According to r²SCAN, La2Rh4ZnSb3 (P-4m2) (remark: metallic, and in good metals electrons carry most of the heat) has a Pugh's ductility index (B/G) of 3.87, a P-wave velocity V_P of 4.32 km s⁻¹, a shear wave velocity of 1.89 km s⁻¹, an average elastic wave velocity v_m of 2.14 km s⁻¹, a Debye temp. of 231 K and a minimum phonon thermal conductivity of 0.59 W m-1 K-1.
At the r2SCAN+rVV10 level, PdTe₂Se₂ (C2/m) (remark: metallic, and in good metals electrons carry most of the heat) shows a Pugh's ductility index (B/G) of 2.79, a P-wave velocity V_P of 2.92 km s⁻¹, a shear wave velocity of 1.44 km s⁻¹, an average elastic wave velocity v_m of 1.61 km s⁻¹, a Debye temp. of 160 K and a minimum phonon thermal conductivity of 0.36 W m-1 K-1.
When BaO (rock salt, Fm-3m) is measured, the longitudinal speed of sound is 4.489 km/s (280 K, adiabatic, Hill average of single-crystal constants, ultrasonic pulse), the transverse speed of sound is 2.473 km/s (280 K, adiabatic, Hill average of single-crystal constants, ultrasonic pulse) and the Debye temperature is 370 K (calorimetric, from very high temperature heat capacity). According to r²SCAN, barium oxide (BaO) (P6₃/mmc) has a Pugh's ductility index (B/G) of 2.40, a P-wave velocity V_P of 4.39 km s⁻¹, a shear wave velocity of 2.27 km s⁻¹, an average elastic wave velocity v_m of 2.54 km s⁻¹, a Debye temp. of 274 K and a minimum phonon thermal conductivity of 0.65 W m-1 K-1.
At the r²SCAN level, Sr₃Ca₄Mg (P4/mmm) (remark: metallic, and in good metals electrons carry most of the heat) shows a Pugh's ductility index (B/G) of 1.85, a P-wave velocity V_P of 3.69 km s⁻¹, a shear wave velocity of 2.07 km s⁻¹, an average elastic wave velocity v_m of 2.30 km s⁻¹, a Debye temp. of 193 K and a minimum phonon thermal conductivity of 0.34 W m-1 K-1.